Computed values

When BaMgSnTe3 (P21/m) is calculated with r2SCAN+rVV10 and r2SCAN, the strongest IR peak position is 87 cm^-1, the IR intensity of the most intense mode is 206 km/mol, the summed IR intensity ΣI_IR is 1435 km/mol and the highest polar LO phonon frequency is 293 cm^-1.

When CuAsO2 (C2) is calculated with r²SCAN, the strongest IR peak position is 631 cm^-1, the IR intensity of the most intense mode is 582 km/mol, the summed IR intensity ΣI_IR is 2372 km/mol and the highest polar LO phonon frequency is 807 cm^-1.